When WF6 adsorbed on the hydroxylated (-111) surface of monoclinic ZrO2 carrying 2.3 terminal OH, 2.3 bridging OH and 2.3 H2O per nm² (coverage 0.75 per nm², intact) is calculated with r2SCAN+rVV10 (remark: partly dissociated, with a bond stretched by over 18%; a bond of the surface opens), the deformation energy of the surface is 3.46 eV, the deformation energy of the adsorbate is 5.97 eV, the interaction energy of the deformed adsorbate and surface is -12.21 eV and the nonlocal dispersion term of the adsorption energy is -0.59 eV. We ran PBEsol on HSE06 geometries on Hg on Mg's site in MgO in Fm-3m (charge -1, spin 1/2, about Oh symmetry, nucleus: O with 6 Mg at 2.08 to 2.13 Å, 4.74 Å from the atom with the most spin, mean of 24 alike) and found that its isotropic ¹⁷O hyperfine coupling a is -7.89 MHz, its axial ¹⁷O hyperfine coupling b (A∥ = a + 2b) is -0.19 MHz, its quadrupole coupling eQVzz/h of ¹⁷O is 0.47 MHz and its net spin on the atom (in its Voronoi cell) is 0.002 electrons. When the (V_Zn + H_i) complex in zinc-blende ZnS in F-43m, no. 216 (charge -1, C3v symmetry, local vibrational mode: the 3rd highest of 3, mostly of atoms other than the defect's H, 2-fold degenerate, in a phonon gap) is calculated with r2SCAN (remark: its lab check passed, but had no case like this), the isotope shift of the harmonic wavenumber (D in place of the defect's H) is -6.7 cm-1 and the harmonic H/D wavenumber ratio (D in place of the defect's H) is 1.027. When SiH3N(CH3)2 on Ni/Si-terminated NiSi(111) in the presence of preadsorbed CO (8.6 × 10¹⁴ cm⁻²) (1.16 nm² cell) is calculated with rev-vdW-DF2 (remark: the surface itself rearranges), the longest C-N bond length within the adsorbate is 1.46 Å, the N-Si bond length within the adsorbate is 1.71 Å and the longest Si-H bond length within the adsorbate is 1.52 Å. We ran HSE06 on the (B_Si + S_C) complex in 4H-carborundum (4H polytype, charge 0, spin 1/2, on the hexagonal site of C and the hexagonal site of Si, about Cs symmetry, nucleus: C with 4 Si at 1.84 to 1.89 Å, 1.84 Å from the atom with the most spin) (remark: the cell is far too small for this state; sensitive to the k-mesh; rough, as it's sensitive to the k-mesh) and found that its principal ¹³C hyperfine value (smallest in size) is 37.3 MHz, its principal ¹³C hyperfine value (middle in size) is 38.8 MHz, its principal ¹³C hyperfine value (largest in size) is 39.3 MHz and its core-polarization part of the isotropic ¹³C hyperfine coupling is 2.29 MHz. We ran r2SCAN+rVV10 on rescaled rev-vdW-DF2 geometries on Ir in place of one Rh atom 1.8 Å below the Rh(100) surface (remark: the same calculation in rev-vdW-DF2 missed its lab check on pure metals) and found that its substitution energy (Ir taken from solid Ir, Rh returned to solid Rh) is -0.11 eV and its segregation energy (from the like site 3.7 Å deep, negative if this site is favored) is -0.04 eV. We ran harmonic transition-state theory on r2SCAN+rVV10//rev-vdW-DF2 on the N2O* → NO* + N* step on the (0001) facet of Ru precovered with 0.6 p-cymene per nm² (1.59 nm² cell, cymene: p-cymene) (remark: the same calculation in rev-vdW-DF2 missed its lab check on clean surfaces' barriers; any barrier to entering the layer is left out) and found that its log10 of the reaction probability per collision from the gas (300 °C, if the layer doesn't block it) is 0.0. When an O atom (bonded to 2 In and 1 Ga; 3.01 Å from the defect) at interstitial H (charge +1; as a hydroxyl; nearest metals Ga at 2.4 Å, In at 2.6 Å, In at 2.7 Å, In at 3.4 Å and In at 3.6 Å) in amorphous indium gallium oxide with an atomic In:Ga ratio of 3:1 is calculated with HSE06 on r2SCAN geometries (remark: such values missed their lab check; a learned potential made the glass), the quadrupole coupling C_Q of ¹⁷O is 6.28 MHz.